Calculated properties

Formula; Case; Functional; Result
corundum (Al₂O₃); Zn_{Al}-C_{O} associate, charge -1, spin 1, about C1 symmetry, nucleus: Zn with 4 O at 1.95 to 2.16 Å and 1 C at 2.14 Å, part of the defect, 2.14 Å from the atom with the most spin; HSE06; "quadrupole coupling eQVzz/h of ⁶⁷Zn 13.6 MHz; field-gradient asymmetry η 0.25; net spin on the atom (in its Voronoi cell) 0.086 electrons; net s spin on the atom (in its PAW sphere) 0.015 electrons; net p spin on the atom (in its PAW sphere) 0.025 electrons; net d spin on the atom (in its PAW sphere) 0.041 electrons"
wurtzite OZn; Te_{O} defect, charge +1, spin 1/2, about C1 symmetry, nucleus: Zn with 3 O at 1.94 to 1.95 Å and 1 Te at 2.64 Å, 2.64 Å from the atom with the most spin; PBEsol on HSE06 geometries; "quadrupole coupling eQVzz/h of ⁶⁷Zn 34.0 MHz; net spin on the atom (in its Voronoi cell) 0.056 electrons"